Simulation summary

formula & symmetry & case & method & N height above the topmost atom of the film [angstrom] & shortest N–Nb adsorbate–substrate distance [angstrom] \\
\hline
Nb & Im-3m & free-standing 0.7 nm thick (110) film, 3 atomic layers, with 6.4 N atoms/nm² adsorbed in an ordered layer on the top face & DFT-r2SCAN & 0.77 & 1.96 \\